Simulation summary

rev-vdW-DF2 run on Bi2 Ge2 Se5 in P-3m1, No. 164 finished: volume = 26 Å³ per atom
DFT (PBEsol) run on Ba1 Ga2 Ge2(100) slab in I4/mmm, No. 139, d_slab = 17.8 Å finished: surface energy = 0.6 J/m²
HISS run on Ga2Al3PAs4 in R3m finished: calculated band gap = 2.3 eV
r2SCAN meta-GGA run on Ni1 Pd3 in P4/mmm, No. 123, neutral interstitial N atom, 32-atom simulation cell finished: density of states within about 0.4 eV of the Fermi level = 1.034 states/eV per atom, spin polarisation near the Fermi level = -36.42 %, net spin moment of the cell = 11.66 μB, largest spin moment on one atom = 1.123 μB
DFT (PBEsol) run on InAl2NAs2 in Cm, (010) surface, 7.5 Å film finished: calculated smallest direct gap = 1.144 eV
DFT-LDA run on Ag3 Mg4 Sn1(11-20) slab in R-3m, No. 166, d_slab = 4.7 Å finished: work function = 3.8 eV
r2SCAN+rVV10 run on CaMo6S8 in R-3, I substituting for S (next to 1 Ca and 3 Mo), 12.5% I finished: density of states within about 0.4 eV of the Fermi level = 0.402 states/eV per atom
r2SCAN+SOC run on Ge2 Ta1 Ti1 V2 in P4mm, No. 99, substitutional Pb impurity at the Ta site, 1-in-4 replacement finished: substitution energy = 4.4 eV
DFT (PBEsol) run on Ba3 Hf1 O9 Ti2 in P-3m1, No. 164, substitutional Ni impurity at the Ti site, 1-in-4 replacement finished: substitution energy = 8.2 eV
r2SCAN meta-GGA run on Cd5 S1 Te4(100) slab in I-4m2, No. 119, d_slab = 6.8 Å finished: calculated band gap = 1.5 eV
PET-OMat-S (machine-learned potential) run on SrBiO2Br in P21/m, Ti substituting for Bi, 1 in 6 finished: substitution energy = -2.9 eV
r2SCAN meta-GGA run on Ba5AuAg4 in P4/mmm, neutral Ba-on-Au antisite, 40-atom cell, from the pure elements finished: formation energy = 2.5 eV